Simulation summary

* Si2BP in I-42d: evGW0 from r2SCAN smallest direct gap from eigenvalue self-consistent GW0 1.12 eV
* MoHfN2 in Pnma: Boltzmann equation in r2SCAN (remark: without scattering by electrons; metallic, and in good metals electrons carry most of the heat; the lattice part leaves out scattering by electrons, so may be too high) ratio of largest to smallest principal lattice thermal conductivity at 300 K from the phonon Boltzmann equation at the r²SCAN level 2.31, r2SCAN BTE phonon thermal conductivity κ_ph in the direction of poorest heat conduction at 300 K 9.59 W/(m K), r2SCAN direction-averaged lattice thermal conductivity κ_L at 300 K 13.84 W/(m K)
* YNbO8Se2 in P2_1/c: r2SCAN's bands fitted to HSE06's (with spin-orbit coupling) HSE06+SOC band gap of the bands used 5.17 eV
* Ag3GeTe4 in I-42m: r2SCAN+rVV10 ΔE_f -0.04 eV/atom
* Al6Zn3La2 in P-62m, (10-11) face: DFT (r2SCAN) γ_surf 1.30 J m-2
* TaI2Br2 in Immm, (001) face: r2SCAN+rVV10 γ_surf 0.16 J m-2
* ordered GeTe0.25Se0.75 in R3m: r2SCAN+rVV10 volumetric mass density 5.56 g/cm3, energy relative to competing phases 65 meV per atom, cohesive energy per atom 3.49 eV/atom
* TaV4H4 in I4/m: r2SCAN+rVV10 hyperbolic window width ΔE 0.00 eV, CIELAB chroma C*_ab 1, L* 79, CIELAB red–green component 1, b* component in CIE L*a*b* color space 1, minimum plasma frequency over polarization directions 3.92 eV